First-principles data

Q: What does PET-OMAD-S (machine-learned potential) give for Sn2Ge7Si3 (Cm)?
A: The heat of formation is 0.07 eV per atom.

Q: What does DFT (r2SCAN) give for a neutral oxygen interstitial (O_i) in Ca2Pt3Zn intermetallic (R-3m) (24-atom cell, from the pure elements)?
A: The formation energy is -1.52 eV.

Q: What does DFT-PBEsol give for the (010) surface of FrAsH (C2/m) (11.5 Å film)?
A: The IP is 2.08 eV.

Q: What does DFT-PBEsol give for Pt2Al intermetallic (I4/mmm)?
A: The density of states within about 0.4 eV of the Fermi energy is 0.360 states/eV per atom.